[PBEsol] ZrGeO4 (space group P4/nbm), +2% biaxial strain in the (001) plane: energy relative to the unstrained cell = 10.75 meV/atom, mean in-plane stress, positive in tension = 8.154 GPa
[PBEsol] beta-Bi2O3, +0.5% [110] uniaxial strain: energy relative to the unstrained cell = -0.006 meV/atom, uniaxial stress, positive in tension = 0.299 GPa